First-principles data

compound	symmetry	system	theory	remark	result
CoCu	R-3m	Al_Co, 6.25% Al substitution	DFT (PBE)	-	mean density of states in a window of roughly ±0.4 eV centred on E_F 0.910 states/eV per atom; spin polarization P close to the Fermi level -58.85 %; net spin magnetic moment per cell 22.05 Bohr magnetons; largest atomic spin magnetic moment 1.536 Bohr magnetons
BiMoN3	-	C_N (1-fold site) in a sheet, 6.67% C substitution	DFT (PBEsol)	doubtful	mean density of states in a window of roughly ±0.4 eV centred on E_F 0.393 states/eV per atom
Ru3Cu	P-6m2	-	DFT (PBEsol)	-	mean density of states in a window of roughly ±0.4 eV centred on E_F 0.742 states/eV per atom
HfZr4N5	R-3m	neutral Zr vacancy (site 1 of 2), 30-atom cell	rev-vdW-DF2	-	mean density of states in a window of roughly ±0.4 eV centred on E_F 0.272 states/eV per atom
HfVO4	Cmmm	v_O^× (next to 2 Hf and 1 V), cell size N_atoms = 24	DFT (PBEsol)	doubtful	mean density of states in a window of roughly ±0.4 eV centred on E_F 0.491 states/eV per atom; spin polarization P close to the Fermi level 98.79 %
CSi3	R3m	P_Si (next to 3 C), 1/21 substitution	revPBE	doubtful	mean density of states in a window of roughly ±0.4 eV centred on E_F 0.150 states/eV per atom
ReMoO6	P4mm	-	RPBE	-	mean density of states in a window of roughly ±0.4 eV centred on E_F 0.163 states/eV per atom
YTiSi	P4/nmm	neutral Si vacancy, 24-atom cell	DFT (PBE)	-	mean density of states in a window of roughly ±0.4 eV centred on E_F 1.064 states/eV per atom; spin polarization P close to the Fermi level -3.78 %; largest atomic spin magnetic moment 0.351 Bohr magnetons
(010) MnP-type PdGe surface	Pnma	3.6 Å thin film	DFT (r2SCAN)	-	mean density of states in a window of roughly ±0.4 eV centred on E_F 0.488 states/eV per atom
Ta3Nb3C2B4	P-3m1	P_C, 1/6 substitution	DFT (PBEsol)	-	mean density of states in a window of roughly ±0.4 eV centred on E_F 0.303 states/eV per atom
ordered MoS0.75Te1.25	-	As_Te (site 2 of 5) in a sheet, 20% As substitution	DFT (r2SCAN)	-	mean density of states in a window of roughly ±0.4 eV centred on E_F 0.402 states/eV per atom
Nb4AlC3 MAX phase	-	-	DFT-LDA	-	mean density of states in a window of roughly ±0.4 eV centred on E_F 0.293 states/eV per atom
ordered Cs0.5Rb0.5	P4/mmm	V_Rb^×, cell size N_atoms = 32	DFT (PBE)	-	mean density of states in a window of roughly ±0.4 eV centred on E_F 1.031 states/eV per atom
ZrAl3-type Pd3Tl	-	Pb_Tl, 25% Pb substitution	rSCAN	-	mean density of states in a window of roughly ±0.4 eV centred on E_F 0.376 states/eV per atom
ullmannite NiSbS	-	-	DFT (PBEsol)	-	mean density of states in a window of roughly ±0.4 eV centred on E_F 0.434 states/eV per atom
NbVN2	P-6m2	Zr_Nb, 11.1% Zr substitution	DFT (PBEsol)	doubtful	mean density of states in a window of roughly ±0.4 eV centred on E_F 0.239 states/eV per atom